crystal & space group & functional & result \\
\hline
In2 Mg3 Zn1 & P4/mmm, No. 123 & DFT (r2SCAN) & colour parameter L* 93; redness (a*) -2; yellowness (b*) -1; C* 3 \\
Si1 Y2 & Cmcm, No. 63 & DFT (r2SCAN) & Si-site Vzz -3.16 ×10²¹ V/m²; Si quadrupolar asymmetry parameter ηQ 0.40 \\
Co1 O4 Pu1 & Cmmm, No. 65 & r2SCAN+U & cell volume per atom 12.1 Å³/atom \\
Ga1 Te4 Zr2 & P2/m, No. 10 & r2SCAN+rVV10 & 400–700 nm absorption cross section per volume of a sphere in water in the small-particle limit 13 μm²/μm³; 700–1350 nm absorption cross section per volume of a sphere in water in the small-particle limit 6.0 μm²/μm³ \\